Calculated properties

crystal & symmetry & functional & result \\
\hline
Ti$_{2}$ReIr$_{2}$CoAl$_{2}$ & P$\bar{4}$m2 & MACE-MPA-0 (machine-learned potential) & lowest q = 0 optical phonon frequency ν$_{opt}$ (minus sign if imaginary) 109.8 1/cm \\
CoAg6 & R-3m & EAM (force field) & VRH shear modulus G 36.26 GPa; Young's modulus (Voigt–Reuss–Hill average) 98.11 GPa; elastic constant C$_{11}$ 177.9 GPa; elastic constant C$_{12}$ 88.26 GPa; elastic constant C$_{13}$ 73.53 GPa; elastic constant C$_{33}$ 174.6 GPa \\